First-principles data

[r²SCAN+rVV10] homoepitaxial Ru adatom at the A step of Ru(0001) (square microfacet, W in every third edge site) (remark: this method missed its lab check on metal adatoms; the slab's magnetism may be an artefact; the added element's arrangement is assumed): adsorption energy at the step's foot, from the free atom (negative if bound) = -6.511 eV
[RPBE] a single Ti adatom at an A step (with a square microfacet) of Mg(0001) (remark: the same calculation in r2SCAN+rVV10 missed its lab check on metal adatoms; the adatom is metastable, as it's lower once it enters or rearranges the surface): adsorption energy at the step's foot, from the free atom (negative if bound) = -2.769 eV
[RPBE] single Mg adatom at a type-A step edge (square microfacet) of Os(0001) (remark: the same calculation in r2SCAN+rVV10 missed its lab check on metal adatoms): adsorption energy at the step's foot, from the free atom (negative if bound) = -2.836 eV
[RPBE] single Pd adatom at a type-A step edge (square microfacet) of Pt(111) (remark: the same calculation in r2SCAN+rVV10 missed its lab check on metal adatoms): adsorption energy at the step's foot, from the free atom (negative if bound) = -3.177 eV
[r²SCAN+rVV10] single Sb adatom at a type-A step edge (square microfacet) of Au(111) (remark: not checked against measurements): adsorption energy at the step's foot, from the free atom (negative if bound) = -3.916 eV
[GGA-PBEsol] a single Ta adatom at a close-packed step of V(110) (remark: the same calculation in r2SCAN+rVV10 missed its lab check on metal adatoms; the adatom is metastable, as it's lower once it enters or rearranges the surface): adsorption energy at the step's foot, from the free atom (negative if bound) = -8.456 eV
[r²SCAN+rVV10] single Fe atom adsorbed at a close-packed step of W(110) (remark: this method missed its lab check on metal adatoms; the slab's magnetism may be an artefact): adsorption energy at the step's foot, from the free atom (negative if bound) = -5.043 eV
[r²SCAN+rVV10] In/Pd(111) (single adatom, B step, triangular microfacet) (remark: this method missed its lab check on metal adatoms; the slab's magnetism may be an artefact): adsorption energy at the step's foot, from the free atom (negative if bound) = -4.721 eV
[r²SCAN+rVV10] single Ru adatom at a type-A step edge (square microfacet) of Re(0001) (remark: this method missed its lab check on metal adatoms): adsorption energy at the step's foot, from the free atom (negative if bound) = -7.042 eV